Si<sub>0.5</sub>Ge<sub>0.5</sub>(100)-(2×1):Cl surface with one Cl bonded to each dimer atom, one impact of a neutral 25 eV Kr atom, normal incidence aimed 0.53 Å from Cl and 1.22 Å from Ge, the first 2.0 Å above the top and the second at the top, slab at 0 K
functional: RPBE molecular dynamics
remark: not checked against measurements; one trajectory, not a mean
largest depth attained by Kr along the inward normal from the uppermost host atom (negative above it): -2.52 Å
maximum energy imparted to any substrate atom: 14.13 eV